First-principles data

DFT (r2SCAN) gives InAg₂BSe₄ [I4̄] a compression modulus of 61 GPa. DFT-PBEsol gives PaGeSb [P4/nmm] a compression modulus of 100 GPa. r2SCAN+rVV10 predicts that BeScSi [P6₃/mmc] has a compression modulus of 106 GPa. DFT (r2SCAN) predicts that Pb₂RbCs₃Si₂ [I4̄c2] has a compression modulus of 12 GPa. r2SCAN+rVV10 predicts that MoWTiO₈ [P2₁] has a compression modulus of 93 GPa. r2SCAN+rVV10 gives AlCo₂Ge₂ [P2/m] a compression modulus of 174 GPa. DFT (r2SCAN) predicts that Ba4CaTiNb2O12 [R-3m] has a compression modulus of 137 GPa. DFT (r2SCAN) gives La4LuBiV6O24 [C2] a compression modulus of 135 GPa. DFT (r2SCAN) gives Mo₂SrO₇ [C2/c] a compression modulus of 12 GPa. DFT (r2SCAN) gives NiZrGe [Pnma] a compression modulus of 163 GPa. DFT (r2SCAN) predicts that TmYO₄ [Cm] has a compression modulus of 164 GPa. DFT (r2SCAN) gives Ca₆SrLi₆ [Immm] a compression modulus of 15 GPa. r2SCAN+rVV10 predicts that Rb2KTe3 [Pbam] has a compression modulus of 17 GPa. r2SCAN+U predicts that AuCuO₂ [P2₁/c] has a compression modulus of 75 GPa. DFT (r2SCAN) gives Al₁₇Ga₃TcMo₂Nb [P312] a compression modulus of 129 GPa. r2SCAN+U predicts that Mo₂LiO₆ [P1̄] has a compression modulus of 110 GPa. DFT (r2SCAN) predicts that CaF2-type Ga₂Pt has a compression modulus of 135 GPa. DFT (r2SCAN) predicts that Zr₄MgLiN₆ [Pmmm] has a compression modulus of 207 GPa. DFT (r2SCAN) predicts that SmLuO₄ [Cm] has a compression modulus of 155 GPa. DFT (r2SCAN) gives Al₄CuCaAs₂ [R3̄m] a compression modulus of 68 GPa. DFT (r2SCAN) predicts that InTlF₆ [R3̄] has a compression modulus of 22 GPa. DFT (r2SCAN) gives Cu₃Ti [P4/nmm] a compression modulus of 150 GPa. r2SCAN+rVV10 predicts that PbPoS3 [R3c] has a compression modulus of 37 GPa. DFT (r2SCAN) predicts that Ga₁₂ZnO₁₉ [R3̄] has a compression modulus of 189 GPa.